Simulation summary

With B3LYP-D4/C-PCM with 12 explicit outer waters, we obtain for [Fe(NH2OH)2(H2O)4]²⁺(aq) (octahedral, quintet, ligand bound by 2 O on N, protonated at amine N ×2; ligand, in any protonation state: hydroxylamine) a mean bond length from Fe to the ligand's O on N of 2.122 Å, a ⟨r(Fe–OH2)⟩ of 2.192 Å, a number of solute–outer water hydrogen bonds with the solute as donor of 11 and a number of hydrogen bonds donated to the solute by outer-shell water molecules of 5.